{"compound": "AlPbSiH", "space_group": "P3m1", "method": "optB88-vdW", "lowest optical phonon at the zone centre (negative if imaginary) [cm⁻¹]": -35.63}